Simulation summary

ωB97M-V//ωB97X-D3(BJ) gives the gas-phase dissociative electron attachment e⁻ + HfEtCl3 → HfCl3 + C2H5⁻ (remark: not checked against measurements) a thermodynamic threshold (T = 0 K) of 3.44 eV. DD-RSH-CAM gives Co_W in 2H-tungsten diselenide a distance between Co and its nearest neighbor Se in the 0 charge state of 2.55 Å, a Co off-site displacement, q = 0 of 0.08 Å, a distance between Co and its nearest neighbor Se in the -1 charge state of 2.52 Å, a Co off-site displacement, q = -1 of 0.04 Å, a distance between Co and its nearest neighbor Se in the -2 charge state of 2.54 Å and a Co off-site displacement, q = -2 of 0.03 Å. PBEsol (partly with r2SCAN force constants) + T-matrix and Boltzmann transport predicts that C_In in indium phosphide (InP) (uncharged, unpaired electrons: 1, C shifted off its ideal site) (remark: the same calculation in r2SCAN missed its lab check; leaves out scattering by the defect's spin or reorientation) has a number density of defects degrading the 300 K lattice thermal conductivity by 10% of 2.6e+18 cm^-3 and a number density of defects degrading the 300 K lattice thermal conductivity by 50% of 4.2e+19 cm^-3. LAK on r2SCAN geometries predicts that an O atom (bonded to 1 In, 1 Ga and 1 Zn at 1.82 to 2.11 Å) in amorphous InGaZnO4 (defect-free, quenched sample 7) (remark: such values missed their lab check; a learned potential made the glass) has a C_Q(¹⁷O) of 3.17 MHz. r2SCAN+rVV10 predicts that one He atom in amorphous SiBCN (hydrogen content 8 at.%, cell composition Si28B24N54C8H10) (at the saddle point in the ring of 8 Si, 3 B and 11 N atoms forming one cell's bottleneck, centered 1.95 Å from the closest atom of the undeformed glass, with a closest contact of 1.99 Å between He and H) (remark: the glass is a bond-switching model) has a q_Bader(He) of -0.02 e, a largest single-atom displacement of the glass network of 0.08 Å and an E_strain (glass) of 0.02 eV. r2SCAN+rVV10 gives SiMe3(OMe) adsorbed on amorphous SiO2 with 4.1 OH per nm² (coverage 0.69 × 10¹⁴ cm⁻², molecular state) (remark: this method missed its lab check; one small patch, and a learned potential made the glass; the surface is metastable, as it has a lower form) an adsorption energy (negative if bound) of -1.04 eV. DFT-r2SCAN gives gallium nitride (GaN) in P63mc, hexagonal (wurtzite phase, under pure shear stress on the (11-20) plane in the [0001] direction) (remark: past the first instability in r2SCAN) a change in volume when sheared to 35% strain of -2.2 %, a change in volume when sheared to 36.8% strain of -2.6 %, a change in volume when sheared to 38.5% strain of -3.0 % and a change in volume when sheared to 39.4% strain of -3.4 %. DFT-r2SCAN predicts that an O atom (neighbours Zn at 1.93 Å (which has 4 O), Zn at 1.95 Å (5 O), In at 2.08 Å (5 O); 2.64 Å from the defect) at interstitial H (charge -1; as H on metal; nearest metals In at 1.8 Å, In at 1.9 Å, Zn at 3.1 Å, In at 3.3 Å and Ga at 3.3 Å) in non-crystalline In–Ga–Zn oxide with [In]:[Ga]:[Zn] = 4:1:1 (remark: such values missed their lab check; a learned potential made the glass; usually not the lowest form at this charge) has a C_Q(¹⁷O) of 3.69 MHz and a η (EFG) of 0.86.